First-principles data

| formula | case | functional | remark | result |
|---|---|---|---|---|
| amorphous Ga-Zn oxide (Ga:Zn = 5:1) | Ga atom (bonded to 4 O; 3.79 Å from the defect) at interstitial H (charge +1; as a hydroxyl; nearest metals Ga at 2.4 Å, Ga at 2.5 Å, Ga at 2.9 Å, Ga at 3.1 Å and Zn at 3.3 Å) | r²SCAN | such values missed their lab check; a learned potential made the glass | ⁷¹Ga QCC (C_Q) 31.6 MHz; EFG tensor asymmetry 0.58 |
| amorphous Ga-Zn-O with Ga:Zn = 2:1 | Ga atom (bonded to 4 O; 3.98 Å from the defect) at interstitial H (charge -1; as a hydroxyl; nearest metals Ga at 2.4 Å, Zn at 2.5 Å, Zn at 2.7 Å, Ga at 3.2 Å and Ga at 3.2 Å) | HSE06 on r2SCAN geometries | such values missed their lab check; a learned potential made the glass; metals trap two of the electrons | ⁷¹Ga QCC (C_Q) -8.4 MHz |
| amorphous In-Ga-O with In:Ga = 1:2 | Ga atom (bonded to 4 O; 3.86 Å from the defect) at an O vacancy holding one H (charge +1; as H on metal; the missing O was bonded to 1 In and 2 Ga; nearest metals Ga at 1.8 Å, Ga at 1.9 Å, In at 2.1 Å, Ga at 3.0 Å and Ga at 3.3 Å) | r²SCAN | such values missed their lab check; a learned potential made the glass | ⁷¹Ga QCC (C_Q) -20.6 MHz; EFG tensor asymmetry 0.59 |
| amorphous In-Ga oxide (In:Ga = 1:5) | Ga atom (bonded to 5 O; 2.49 Å from the defect) at an O vacancy with two H 4.2 and 7.2 Å away (charge +2; as one H on metal and a hydroxyl; the missing O was bonded to 3 Ga; the metals nearest to the vacant site are Ga at 1.9 Å, Ga at 2.2 Å, Ga at 2.3 Å, Ga at 3.0 Å and Ga at 3.0 Å) | HSE06 on r2SCAN geometries | such values missed their lab check; a learned potential made the glass | ⁷¹Ga QCC (C_Q) -36.0 MHz |